Simulation summary

HSE06 predicts that the Mg-vacancy pair (Mg_Ga–v_Ga) in GaN (charge -1, spin 3/2, about C1 symmetry, nucleus: Ga with 4 N at 1.93 to 1.95 Å, 5.15 Å from the atom with the most spin) (remark: the isotropic part lacks core polarization) has an isotropic ⁶⁹Ga hyperfine coupling a of -33.0 MHz and an axial ⁶⁹Ga hyperfine coupling b (A∥ = a + 2b) of 1.04 MHz.